Simulation summary

- InAs [F-43m], in compression along [110], other stresses relaxed: GGA-PBEsol true compressive stress (at 12% compressive strain) 10.3 GPa
- CoAl [Pm-3m], in compression along [100], other stresses relaxed: r2SCAN meta-GGA (remark: run without spin, though a magnetic state lies lower at the highest stress) true compressive stress (at 0.8% compressive strain) 2.39 GPa, true compressive stress (at 2% compressive strain) 6.39 GPa, true compressive stress (at 4% compressive strain) 13.8 GPa, true compressive stress (at 6% compressive strain) 22.2 GPa
- cubic Rh [Fm-3m, #225], compression ∥ [110], all other σij = 0: RPBE true compressive stress (at 0.8% compressive strain) 3.16 GPa, true compressive stress (at 2% compressive strain) 8.43 GPa, true compressive stress (at 4% compressive strain) 18.6 GPa, true compressive stress (at 6% compressive strain) 30.7 GPa, true compressive stress (at 8% compressive strain) 44.6 GPa, true compressive stress (at 10% compressive strain) 60.2 GPa